First-principles data

* Au4SSe (Amm2): HSE03 calculated smallest direct gap 0.902 eV